Calculated properties

formula  symmetry  case  method  remark  result
O interstitial in amorphous InGaZnO4 (cooling rate 270 K/ps)  -  at a site where it rests at charge 0 as a peroxide ion, with O bonded to In at 2.15 Å, In at 2.21 Å, Zn at 2.36 Å, and O bonded to Zn at 1.99 Å, Zn at 2.12 Å, Fermi level at the conduction band minimum, against ½O2  DD-PBE0  a learned potential made the glass; not checked against measurements, and a related check on crystals missed; one site in one model  formation energy (charge 0) 0.72 eV; formation energy (charge -2) -1.90 eV
otherwise adsorbate-free AlSb(110) surface  -  reaction H* + H* → H2(g) (recombinative desorption) at two top atoms that face each other across a trough (Al-H and Sb-H), 1.61 nm² slab cell  r²SCAN+rVV10  not checked against measurements  reaction energy (to the separated products) -0.28 eV; reaction energy (to the adsorbed products, before desorption) -0.36 eV; desorption energy of the gaseous product 0.08 eV
decomposition of CH2* to CH* + H* over Al/Rh-terminated RhAl(110) in the presence of coadsorbed Al(CH3) (5.9 nm⁻²)  -  simulation cell of 1.01 nm² in the surface plane  RPBE//rev-vdW-DF2  not checked against measurements; an adsorbed state may be short-lived  reaction energy (each species adsorbed separately) 0.64 eV
a-Si3N4 (NH2 areal density = 4.3 nm⁻², NH areal density = 4.3 nm⁻²)  -  etch step (*N)2(*NH)SiF + HF(g) + HF(g) → (*N)(*NH)SiF2 + *NH + HF(g) (HF breaking the Si-N back bond (to *N), with a second HF as the proton's relay), fourfold-coordinated Si, initially 1.61 Å from F and 1.70/1.78/1.82 Å from its N neighbors, 1.78 Å bond dissociates, 1.16 nm² simulation cell  RPBE//r²SCAN+rVV10  not checked against measurements; its edge-sharing tetrahedra may be unusually reactive; one patch of a glass that a learned potential made; one site of one small amorphous model; the surface is metastable, as it has a lower form  reaction energy (from the separated reactants to the separated products) -0.69 eV; reaction energy (from the separated reactants to the adsorbed products, before desorption) -1.00 eV
cubic diamond (carbon)  -  V_C-V_C associate, net magnetization 2 μB (q = 0), 1 μB (q = -1)  r2SCAN  the spin is unsure; may be a broken-symmetry spin state; this method missed its lab check  transition level above valence band (0/-1) 1.82 eV; transition level below conduction band (0/-1) 2.54 eV
Al(CH3)2Cl on Al/Ni-terminated NiAl(110) with 7.5 preadsorbed CH3 per nm²  -  simulation cell of 0.94 nm² in the surface plane  rev-vdW-DF2  this method missed its lab check on clean surfaces; an adsorbed state may be short-lived; the layer has a lower arrangement that the search missed; it binds differently on the clean surface  change in adsorption energy from the clean surface (positive if weaker) 0.61 eV
amorphous phase of In-Ga-Zn-O with 1:4:1 cation stoichiometry  -  O atom (bonded to 2 Ga and 2 Zn at 1.87 to 2.23 Å), defect-free, melt-quenched sample 6  HSE06 on r²SCAN geometries  such values missed their lab check; a learned potential made the glass  quadrupole coupling C_Q of ¹⁷O 4.26 MHz
wurtzite GaN  P63mc  Pd on Ga's site, charge -1, spin 1, about Cs symmetry, nucleus: Pd with 4 N at 2.14 to 2.16 Å, part of the defect and with the most spin  r²SCAN on HSE06 geometries  transition-metal guests' couplings missed their lab check; the orbital term is left out, and may be large  isotropic ¹⁰⁵Pd hyperfine coupling a 74.4 MHz; axial ¹⁰⁵Pd hyperfine coupling b (A∥ = a + 2b) -10.3 MHz
monoclinic zirconium(IV) oxide  No. 14  point defect Pd_Zr, charge +2, spin 1, about C1 symmetry, nucleus: Pd with 6 O at 1.94 to 2.10 Å, part of the defect, 1.99 Å from the atom with the most spin  HSE06  a lower, rearranged state exists  net spin on the atom (in its Voronoi cell) 0.060 electrons; net s spin on the atom (in its PAW sphere) -0.001 electrons; net p spin on the atom (in its PAW sphere) -0.004 electrons; net d spin on the atom (in its PAW sphere) 0.065 electrons
short-circuited metal-insulator-metal stack (metal: Pd(111), insulator: wurtzite Zn0.67Mg0.33O(0001))  -  8 cation layers, ordered zigzag chains of the minority cation, mismatch taken up by straining the fcc Pd, abrupt interfaces, no domain walls  RPBE on r²SCAN+rVV10 geometries  not checked against measurements; sensitive to spin  out-of-plane electric field in the film (negative if it opposes the polarization) 1.0 MV/cm
amorphous Ga-Zn-O with Ga:Zn = 1:2  -  Zn atom (bonded to 4 O; 3.97 Å from the defect) at an O vacancy with one H 3.9 Å away (charge -1; as H on metal; the missing O was bonded to 4 Zn; the metals nearest to the vacant site are Zn at 1.6 Å, Zn at 1.8 Å, Zn at 1.9 Å, Zn at 2.1 Å and Zn at 2.9 Å)  HSE06 on r²SCAN geometries  such values missed their lab check; a learned potential made the glass; it may ionize in a larger cell; metals trap two of the electrons, and in HSE06 such forms are almost never as stable as charge +1  quadrupole coupling C_Q of ⁶⁷Zn 22.9 MHz
gaseous GeCl2(OMe2)  -  name: dichloro(dimethyl ether)germanium  G0W0@ωB97X-D3(BJ)//ωB97X-D3(BJ)  -  binding energy of occupied level 13 (counted from the highest, with levels of like energy grouped) 17.6 eV; binding energy of occupied level 14 (counted from the highest, with levels of like energy grouped) 18.2 eV
amorphous Ga-Zn-O with Ga:Zn = 1:1  -  O atom (bonded to 1 Ga and 2 Zn; 3.44 Å from the defect) at interstitial H (charge -1; as H on metal; nearest metals Zn at 1.6 Å, Zn at 1.6 Å, Ga at 2.7 Å, Ga at 3.0 Å and Ga at 3.4 Å)  LAK on r²SCAN geometries  such values missed their lab check; a learned potential made the glass; usually not the lowest form at this charge; includes a lasting rearrangement of the glass  quadrupole coupling C_Q of ¹⁷O 4.95 MHz
protonolysis reaction ZrF4 + CH3CH(CH3)OH → Zr(CH3CH(CH3)O)F3 + HF in the gas phase  -  -  PW6B95-D3(BJ)//ωB97X-D3(BJ)  the same calculation in ωB97M-V missed its lab check on transition metals' reaction enthalpies  reaction enthalpy at 298 K 22.8 kJ/mol
zircon-type hafnium(IV) silicate  -  point defect Cu_Hf, charge -2, spin 1/2, about C2v symmetry, nucleus: O with 1 Si at 1.63 Å and 2 Hf at 2.11 to 2.30 Å, 4.49 Å from the atom with the most spin, mean of 2 alike  DD-PBE0 on HSE06 geometries  -  isotropic ¹⁷O hyperfine coupling a -2.06 MHz; axial ¹⁷O hyperfine coupling b (A∥ = a + 2b) -0.67 MHz; quadrupole coupling eQVzz/h of ¹⁷O -3.03 MHz; net spin on the atom (in its Voronoi cell) 0.003 electrons
reaction Mo((CH3)3CN)2* → Mo(CH3C(CH2)(CH3)N)((CH3)3CN)* + H* on Mo/Si-terminated tetragonal MoSi2(110)  -  -  harmonic transition-state theory on r²SCAN+rVV10//rev-vdW-DF2  the same calculation in rev-vdW-DF2 missed its lab check on barriers  log10 of the forward rate constant in s⁻¹ (200 °C) -3.1; log10 of the forward rate constant in s⁻¹ (300 °C) -0.4; log10 of the forward rate constant in s⁻¹ (400 °C) 1.5; log10 of the backward rate constant in s⁻¹ (300 °C, per site at unit coverages) 2.1
gas-phase dissociation Pt(CO)2(NMe3) → Pt(CO)2 + NMe3  -  -  B2GP-PLYP-D3(BJ)//ωB97X-D3(BJ)  not checked against measurements  bond dissociation energy at 0 K 0.77 eV
two H trapped at one O vacancy in amorphous Ga–Zn–O with an Ga:Zn cation ratio of 1:5  -  -  HSE06  a learned potential made the glass; not checked against measurements  standard deviation over sites of the reaction energy per H of filling the vacancy from H2 gas (charge 0 when empty and 0 when filled, Fermi level at the conduction band minimum) 0.24 eV; standard deviation over sites of the reaction energy per H of filling the vacancy from H2 gas (charge +2 when empty and 0 when filled, Fermi level at the conduction band minimum) 0.35 eV
an In dangling bond (backed by two As and one O) with added F near the interface of Al2O3 on In-terminated InAs(001)  -  0.5 Å into the InAs from interface 2, the lower cation-terminated (001) face of InAs against Al2O3  HSE06  one site in one model; a nearby site is lower; a lower state of another sort isn't counted; the site was built around H, so may be tight; a lower structure may be missing; the passivant also bonds to other atoms; includes a wider rearrangement of the stack; not checked against measurements  binding energy (positive if bound) relative to a free F atom (Fermi level at the VBM of InAs) 3.78 eV; binding energy (positive if bound) relative to a free F atom (Fermi level at mid-gap of InAs) 3.91 eV; binding energy (positive if bound) relative to a free F atom (Fermi level at the CBM of InAs) 4.03 eV
amorphous In-Ga-O with In:Ga = 3:1  -  O atom (neighbours Ga at 1.87 Å (which has 4 O), Ga at 1.92 Å (4 O), In at 2.33 Å (6 O), In at 2.34 Å (5 O); 2.58 Å from the defect) at an O vacancy (charge +2; the missing O was bonded to 2 In and 2 Ga; nearest metals Ga at 2.2 Å, Ga at 2.3 Å, In at 2.3 Å, In at 2.4 Å and Ga at 3.6 Å), broadened by 1 eV, energy scale aligned to the experimental peak of ZnO  r²SCAN with a full core hole  not checked against measurements; a learned potential made the glass  peak cross-section of the O K-edge absorption (1st of 3 peaks) 1.30 Mb; peak cross-section of the O K-edge absorption (2nd of 3 peaks) 0.67 Mb; peak cross-section of the O K-edge absorption (3rd of 3 peaks) 0.40 Mb
amorphous In-Ga-Zn oxide (In:Ga:Zn = 5:1:3)  -  In atom (bonded to 6 O; 2.62 Å from the defect) at two interstitial H from a split H2 (charge 0; as one H on metal and a hydroxyl; the metals nearest to either H are Zn at 1.7 Å, Zn at 2.0 Å, In at 2.5 Å, In at 2.6 Å and In at 2.6 Å)  LAK on r²SCAN geometries  such values missed their lab check, which had only other elements; a learned potential made the glass; the sign means little, as η is near 1  quadrupole coupling C_Q of ¹¹⁵In -189 MHz
the reaction Ru(CH2CHCHCH2)(PhEt)* → Ru(cyclo[C(CHCH3)CHCHCHCHCH])(CH2CHCHCH2)* + H* on Ru(0001) precovered with 5.0 O per nm²  -  1.59 nm² cell, PhEt: ethylbenzene  r²SCAN+rVV10//rev-vdW-DF2  the same calculation in rev-vdW-DF2 missed its lab check on clean surfaces' barriers; a pose with a barely broken bond is lower; an adsorbed state may be short-lived  activation barrier from the adsorbed reactant 0.44 eV
clean Cu(111)  -  C atom (bonded to 3 H and C) of intact adsorbed AlH3(NEtMe2), adsorbed at an areal density of 1.14/nm²  PBEsol ΔSCF on r²SCAN+rVV10 geometries  its lab check passed, but had no case like this; at best metastable, as a reacted form is lower; the hole is probably overscreened in this small cell; a charge-transfer final state, so the main line may lie higher  core-level C 1s binding energy (from the Fermi level, calibrated to one measured line) 285.91 eV
amorphous Ga-Zn-O with Ga:Zn = 5:1  -  Ga atom (neighbours O at 1.83, 1.83, 1.84 and 1.85 Å; nearest metal Ga at 3.03 Å; 2.19 Å from the defect) at an O vacancy (charge +2; the missing O was bonded to 3 Ga; nearest metals Ga at 2.0 Å, Ga at 2.2 Å, Ga at 2.2 Å, Ga at 3.1 Å and Ga at 3.6 Å)  HSE06 on r²SCAN geometries  such values missed their lab check; a learned potential made the glass  quadrupole coupling C_Q of ⁷¹Ga 20.3 MHz; field-gradient asymmetry η 0.25
alpha-aluminum(III) oxide  No. 167  Ge_Al-V_O associate, net magnetization 0 μB (q = +1), 1 μB (q = 0)  HISS  such values missed their lab check  relaxation energy (charge +1, from the geometry of charge 0) 1.42 eV; Huang Rhys factor (charge +1, from the geometry of charge 0) 21; effective phonon energy (charge +1, along the +1/0 configuration coordinate) 60 meV; relaxation energy (charge 0, from the geometry of charge +1) 1.48 eV; Huang Rhys factor (charge 0, from the geometry of charge +1) 22; effective phonon energy (charge 0, along the +1/0 configuration coordinate) 58 meV
surface reaction CH2NH_ads → CH2N_ads + H_ads on CoSi2(110), Co/Si termination  -  -  r²SCAN+rVV10//rev-vdW-DF2  the same calculation in rev-vdW-DF2 missed its lab check  activation barrier from the adsorbed reactant 1.26 eV; energy of the transition state relative to the gas-phase reactant -0.89 eV
rhombohedral LaAlO3  R-3c  Fe on Al's site, net spin 4 μB at charge +1 and 5 μB at charge 0  HISS + one-dimensional multiphonon theory with HSE06 coupling  the carrier changes its orbital on the way; from an extrapolated curve; such values missed their lab check badly, and real capture can be far faster  direct multiphonon capture cross-section at 300 K (hole capture at charge 0) 1.6e-15 cm²
a single W adatom on Ti(0001) under 3% of biaxial tension  -  -  transition-state theory on PBEsol  not checked against measurements; functionals disagree on its spin; the prefactor is assumed, and may be tenfold off; only a scale, as the barrier is under 3 kT  rate per path of hopping in the easiest direction (400 °C) 8.7e+11 s⁻¹
beta-gallium sesquioxide  -  point defect Ta_Ga, charge +1, spin 1/2, on the Ga site with 6 O at a mean 2.00 Å, about Cs symmetry, nucleus: Ga with 4 O at 1.83 to 1.85 Å, 3.34 Å from the atom with the most spin, mean of 2 alike  HSE06  sensitive to the k-mesh  quadrupole coupling eQVzz/h of ⁶⁹Ga 16.5 MHz; field-gradient asymmetry η 0.26; net spin on the atom (in its Voronoi cell) 0.005 electrons; net s spin on the atom (in its PAW sphere) 0.003 electrons; net p spin on the atom (in its PAW sphere) 0.002 electrons; net d spin on the atom (in its PAW sphere) 0.001 electrons
Sn adatom defect in free-standing monolayer InSe  -  -  rev-vdW-DF2  not checked against measurements  binding energy of the free neutral atom to the sheet (positive if bound) 1.54 eV
bare W(110)  -  ordered monolayer of the carboxylic acid C12H22O2 (R-COOH → RCOO* + ½ H2, R = undec-10-enyl), 3.54 molecules per nm², 1 per cell  r²SCAN+rVV10 on rev-vdW-DF2 geometries  not checked against measurements; a carboxylate has bent over, and binds through its carbon too  reaction energy per molecule (from the uncoated surface and the gas, negative if favourable) -3.26 eV
wurtzite Al0.86Sc0.14N(0001) capacitor with Ti(0001) electrodes under short-circuit boundary conditions  -  single-domain film 8 cation planes thick, less abundant cation ordered in zigzag chains, hexagonal close-packed titanium strained to match the film  PBEsol on r²SCAN+rVV10 geometries  the same calculation in HSE06 missed its lab check; an interface reacted  electron barrier (interface that the polarization points away from) 0.61 eV; electron barrier (interface that the polarization points toward) 1.62 eV; hole barrier (interface that the polarization points away from) 2.78 eV; hole barrier (interface that the polarization points toward) 1.78 eV